Calculated properties

HSE06 on r²SCAN+rVV10 geometries run on a free-standing (001) film of 6 cation layers cut from θ (C2/m) Al2O3, indexed on a 11.8 × 2.9 × 5.6 Å cell, at -2% biaxial strain, bare (remark: not checked against measurements; the k-mesh can miss a band edge) finished: energy from the valence band maximum to the vacuum level (average of both surfaces) = 9.58 eV, electron affinity averaged over both surfaces = 4.50 eV
r2SCAN run on non-crystalline In-Zn oxide of metal composition In:Zn = 1:1, O atom (bonded to 2 In and 2 Zn; 3.23 Å from the defect) at an O vacancy with one H 4.2 Å away (charge +1; as H on metal; the missing O was bonded to 3 In and 1 Zn; the metals nearest to the vacant site are In at 2.0 Å, In at 2.3 Å, In at 2.5 Å, Zn at 2.6 Å and Zn at 2.6 Å) (remark: such values missed their lab check; a learned potential made the glass) finished: ¹⁷O quadrupole coupling constant (C_Q) = -2.14 MHz, asymmetry η_Q of the quadrupole coupling tensor = 0.88
a mean-field microkinetic model on rev-vdW-DF2 (worse than guessing on published processes) run on thermally activated ALD of MoSi2 on the silicon-terminated (10-11) plane of its hexagonal form, dosing MoCl4 and then Si2H6, doses: 10 Pa for 2 s then 100 Pa for 10 s, with 5 s purges (remark: this model missed its lab check; some by-products' volatility is assumed; saturation is unsure, as dense layers rebuild the surface; the precursor may go on decomposing, so the real window may end far lower; the film may be impure; a dose's limit may be the assumed depth at some temperatures) finished: T_low of the atomic layer deposition window, scanned from 50 to 400 °C = 175 °C, ALD window upper limit (scan range 50–400 °C) = 400 °C
r²SCAN+rVV10 run on perovskite-type LaLuO3, biaxially strained (111) film, ε = +2%, space group P21/c, pseudo-cubic frame with a ≤ b ≤ c (remark: not checked against measurements) finished: lattice constant a = 4.160 Å, lattice parameter b = 4.160 Å, cell length c = 4.211 Å, volume per formula unit = 72.78 Å^3, mean interoctahedral B–X–B bond angle = 142.9 deg, largest cell-angle deviation Δθ_max from 90° = 2.0 deg
r²SCAN on r²SCAN+rVV10 geometries run on a-SiC:H with 42 at.% H (modeled as Si40C44H60), reaction Si-C + H2S → Si-SH + H-C of one molecule with one Si-C bond, one 1.9 Å bond, chosen for its low-lying saddle point, between the attacked Si (bonded to 4 C) and the leaving C (bonded to 4 Si, at 84°, 104° and 136° to the bond) (remark: barely checked against measurements; the glass is a bond-switching model; probably about 0.2 eV too low, to judge by coupled cluster on molecules) finished: reaction barrier measured from the free molecule and the empty glass = 1.76 eV, ΔE‡ relative to the molecule's lowest minimum beside the bond = 1.34 eV
HSE06 run on monoclinic hafnium dioxide, Ag(Hf) defect, charge +2, spin 1/2, about C1 symmetry, nucleus: Ag with 6 O at 1.95 to 2.10 Å, part of the defect, 2.84 Å from the atom with the most spin (remark: transition-metal guests' couplings missed their lab check) finished: isotropic hyperfine coupling constant of ¹⁰⁷Ag = 3.64 MHz, axial component b of the ¹⁰⁷Ag hyperfine tensor (A_∥ = A_iso + 2b) = 0.21 MHz
harmonic transition-state theory on r²SCAN+rVV10//rev-vdW-DF2 run on reaction NiCp(NO)* → Ni(NO)* + (Cp)* on Ni/Si-terminated NiSi(111) precovered with 5.2 CH3 per nm², supercell area of 1.16 nm² (remark: the same calculation in rev-vdW-DF2 missed its lab check on clean surfaces' barriers; the layer rearranges into a higher form than its reference, and a lower one may exist; an adsorbed state may be short-lived; a lower path may have been missed; may be too fast, as any rise to the separated fragments isn't counted) finished: log10(k_f/s⁻¹) at 200 °C = -8.6, log10(k_f/s⁻¹) at 300 °C = -4.6, log10(k_f/s⁻¹) at 400 °C = -1.8
LAK on r²SCAN geometries run on amorphous In-Ga-Zn-O (In:Ga:Zn = 2:3:1), O atom (bonded to 2 In and 2 Ga; 3.75 Å from the defect) at an O vacancy holding one H (charge -1; as H on metal; the missing O was bonded to 1 In and 2 Ga; nearest metals In at 1.8 Å, Ga at 1.8 Å, Ga at 2.4 Å, Zn at 2.8 Å and In at 2.9 Å) (remark: such values missed their lab check; a learned potential made the glass; metals trap two of the electrons, and in HSE06 such forms are almost never as stable as charge +1) finished: ¹⁷O quadrupole coupling constant (C_Q) = 3.70 MHz
r2SCAN run on a-InGaZnO4 (cooling rate 3 K/ps), O atom (bonded to 1 In, 1 Ga and 1 Zn; 2.66 Å from the defect) at an O vacancy with one H 2.4 Å away (charge -1; as H on metal; the missing O was bonded to 2 Ga and 1 Zn; the metals nearest to the vacant site are Zn at 1.4 Å, Ga at 1.4 Å, Ga at 2.0 Å, Zn at 3.4 Å and Zn at 3.7 Å) (remark: not checked against measurements; a learned potential made the glass; it may ionize in a larger cell; metals trap two of the electrons, and in HSE06 such forms are almost never as stable as charge +1; without the cell's charged background, about 0.2 eV higher per unit of positive charge; with the core hole its sign may differ) finished: initial-state O 1s binding energy relative to the average for oxygen in the defect-free film = -0.35 eV, initial-state contribution to the O 1s binding energy shift, referenced to the same atom with no defect present = -0.39 eV
r²SCAN+rVV10 run on (0001)-oriented β-Si3N4 with 6.0 NH2 and 6.0 NH surface species per nm², band of the scissor of NH2 bonded to Si (mixed with the scissor of NH2 bonded to Hf; 3 modes per cell) at the reacting site before the step N-H* + N-Hf(NH2)3* → (N)2Hf(NH2)2* + NH3 (earlier: HfCl4 binds at N-H and loses Cl as HCl, then NH3 replaces the grafted group's Cl with NH2, releasing HCl (three times)), 1.5 nm² surface cell finished: weight of the assigned motion in the band = 69 %
PBEsol on HSE06 geometries run on zinc-blende GaAs (F-43m), C on As's site next to Ga on As's site, charge 0, spin 1/2, about Cs symmetry, nucleus: Ga with 3 As at 2.41 to 2.48 Å and 1 Ga at 2.52 Å, 2.52 Å from the atom with the most spin, mean of 2 alike (remark: probably depends on the cell's size) finished: Voronoi spin population of the atom = 0.100 electrons
ωB97M-V//ωB97X-D3(BJ) run on gas-phase ligand-exchange reaction SnHCl3 + SiH4 → SnH2Cl2 + SiH3Cl finished: transmission coefficient κ (Eckart tunneling, highest TS, 100 °C) = 1.1, transmission coefficient κ (Eckart tunneling, highest TS, 200 °C) = 1, transmission coefficient κ (Eckart tunneling, highest TS, 300 °C) = 1, transmission coefficient κ (Eckart tunneling, highest TS, 400 °C) = 1
rev-vdW-DF2//r²SCAN+rVV10 run on initially bare Rh(100), after adsorbing 13.9 S per nm², 1.15 nm² cell (remark: a rebuilt layer, which a real surface needn't reach; r2SCAN+rVV10 missed its lab check on level shifts; r2SCAN+rVV10's magnetism here may be an artefact) finished: E_vac − E_F = 5.24 eV, ΔΦ relative to the unmodified surface = -0.14 eV
PBE0-D3(BJ) on r²SCAN+rVV10 geometries run on a-Y2Si2O7, reaction Si-O + HF → Si-F + H-O of one molecule with one Si-O bond, at one 1.64 Å bond chosen for a low-energy saddle point, where the Si under attack has 4 O neighbours and the leaving O has 1 Si and 2 Y, its other bonds lying at 106° and 147° to this one (remark: a learned potential made the glass) finished: calculated zone-centre energy gap of the cell prior to the molecule's arrival = 6.63 eV
HSE06 run on Si_Hf defect near the orthorhombic Hf0.5Zr0.5O2(100)/amorphous SiO2 interface, site in the amorphous SiO2 film, 0.1 Å off interface 1, CN = 6 (O) (remark: one site in one model) finished: M_tot (spin) for charge state -2 = 0.00 Bohr magnetons, length of the shortest bond formed by the Si atom, with O, charge state -2 = 1.601 Å, q_IAO(Si), charge state -2 = 1.32 e
B3LYP-D4/C-PCM run on saddle point for cleavage of the Ge-Si bond of the GeH2(SiH3)-SiH3 model cluster of SiGe by H2O, in aqueous solution, 2 further explicit waters, in pure water, direct path with no adduct; at this point: Ge-O forms, Ge-Si breaks and H transfer finished: r(Ge–Si_leaving) = 3.048 Å, magnitude of the imaginary vibrational frequency = 173 cm^-1, incipient Ge–O bond length = 2.004 Å, ∠(forming bond, bond to LG) = 77 deg